Calculated properties

At the r2SCAN with HSE06 band edges level, Gd on Mg's site in Mg2SeS (P3m1) (site 1a at 0 0 0) (remark: further charges may be stable) shows a zero-phonon energy for hole capture at a centre of charge 0 of 3.27 eV, a relaxation energy E_rel (hole capture, initial charge 0) of 0.40 eV, an average phonon energy ⟨ħω⟩ for hole trapping at a defect of charge 0 of 36 meV, a lower bound on the electron–phonon coupling strength (Huang–Rhys S) for hole capture at defect charge 0 of 11.2, a classical NMP hole-capture barrier (initial charge state 0) of 5.06 eV and an E_em (radiative h⁺ capture, initial charge 0) of 2.86 eV.